{"compound": "MgCoIrSn", "space_group": "No. 216", "method": "GGA-PBEsol", "E_form [eV/atom]": -0.22}